DFT results

r2SCAN+rVV10 run on TiCrCN (space group Cm), (001) in-plane biaxial strain of +0.75% finished: electronic DOS in a window of about ±0.4 eV centered on the Fermi energy = 0.150 states/eV per atom, maximum local spin moment = 2.318 μ_B
optB88-vdW run on AlTa3C2 (space group P63/mmc) finished: electronic DOS in a window of about ±0.4 eV centered on the Fermi energy = 0.200 states/eV per atom
LDA run on Ni4YB (space group P6/mmm), (10-10) in-plane biaxial strain of +2.4% finished: electronic DOS in a window of about ±0.4 eV centered on the Fermi energy = 0.570 states/eV per atom, E_strain = 14.43 meV per atom, average in-plane stress (σ_xx + σ_yy)/2 (tensile > 0) = 7.965 GPa
PBEsol run on RuSrO3 (space group C2/m) finished: electronic DOS in a window of about ±0.4 eV centered on the Fermi energy = 0.599 states/eV per atom
PBEsol run on Ga6PNAs3Sb (space group Cm), (010) in-plane biaxial strain of -1% finished: electronic DOS in a window of about ±0.4 eV centered on the Fermi energy = 0.086 states/eV per atom
WC run on VTiO4 (space group P-421m) finished: electronic DOS in a window of about ±0.4 eV centered on the Fermi energy = 0.379 states/eV per atom, spin polarization near the Fermi level = 86.90 %, maximum local spin moment = 0.891 μ_B
GFN1-xTB (tight binding) run on W3NbS8 (space group P-6m2), -3% biaxial strain in (0001), no Poisson relaxation finished: electronic DOS in a window of about ±0.4 eV centered on the Fermi energy = 0.264 states/eV per atom, E_strain = 21.82 meV per atom, average in-plane stress (σ_xx + σ_yy)/2 (tensile > 0) = -7.432 GPa
PW91 run on W5TaN6 (space group Cm) finished: electronic DOS in a window of about ±0.4 eV centered on the Fermi energy = 0.479 states/eV per atom
r2SCAN run on WV3O8 (space group Cmmm), constrained to the Nb3WO8 lattice finished: electronic DOS in a window of about ±0.4 eV centered on the Fermi energy = 0.367 states/eV per atom, spin polarization near the Fermi level = 99.28 %, maximum local spin moment = 1.765 μ_B
TPSS run on Al3B3N5Sb (space group P3m1) finished: electronic DOS in a window of about ±0.4 eV centered on the Fermi energy = 0.122 states/eV per atom
PBEsol run on Mo4WZrN6 (space group P3m1), +3% uniaxial deformation along [1-100], cell otherwise fixed finished: electronic DOS in a window of about ±0.4 eV centered on the Fermi energy = 0.433 states/eV per atom, E_strain = 15.21 meV per atom, applied uniaxial stress (σ > 0 for tension) = 15.95 GPa
PBEsol run on LiNbP3O10H (space group C2) (remark: doubtful) finished: electronic DOS in a window of about ±0.4 eV centered on the Fermi energy = 0.443 states/eV per atom